CSi5 (P2/m) was studied in DFT-LDA, where its volume equals 16.0 Å³/atom.
When unstrained Li2O (Fm-3m) is measured, the band gap is 8.0 eV (single crystal). anticotunnite Li2O (ε_[100] = +0.8%, uniaxial) was studied in LC-ωPBE, where its calculated band gap equals 13.23 eV.